compound, system, functional, remark, molecular adsorption energy (negative if bound) [eV]
"methylated amorphous SiO2 (a model of SiOCH), with 2.8 Si-CH3 and 1.4 OH per nm²", "(diethylamino)trimethylsilane adsorbed, 1.45 nm² cell", ωB97M-V//r²SCAN+rVV10, not checked against measurements; one patch of a glass that a learned potential made; the slab may have a lower form, -0.88
amorphous Si3N4 with 4.3×10¹⁴ cm⁻² NH2 and 4.3×10¹⁴ cm⁻² NH, "tetrakis(dimethylamido)hafnium adsorbed on a full inhibitor layer of HCOOH (bound by HCOOH + NH2* → CHO2* + NH3; 4.3 per nm²), 1.16 nm² cell", ωB97M-V//r²SCAN+rVV10, not checked against measurements; one patch of a glass that a learned potential made; the slab has a lower form, -1.11
bare (0001) face of ruthenium, "(1-ethyl-1,4-cyclohexadiene)(ethylbenzene)ruthenium adsorbed on a full inhibitor layer of aniline (bound by aniline → C6H6N* + ½ H2; 1.9 per nm²), 1.57 nm² cell", r²SCAN+rVV10, not checked against measurements, -1.15
bare (110) face of tungsten, "MoCl5 adsorbed on a full inhibitor layer of (dimethylamino)dimethyl(octyl)silane (bound by SiMe2(nOct)(NMe2) → SiC11H26N* + CH3*; 1.3 per nm²), less one molecule per cell,, 1.48 nm² cell", optB88-vdW//r²SCAN+rVV10, "not checked against measurements; the inhibitors move aside, over an unknown barrier", -6.39